Calculated properties

r²SCAN+rVV10 gives the reaction Zn-O + H2O → Zn-OH + H-O of one molecule with one Zn-O bond in non-crystalline ZnSnO₃ (at one 2.06 Å bond picked as typical, with the attacked Zn bonded to 4 O, and the leaving O to 3 Zn and 1 Sn at angles of 86°, 109° and 118° to the bond, at the transition state) (remark: a learned potential made the glass; other bonds change too) an attacked-Zn Bader charge of 1.28 e, a Bader effective charge of the departing O atom of -1.29 e, a Bader charge q of the O from the incoming molecule of -1.32 e and a Bader charge on the transferred H atom of 0.66 e.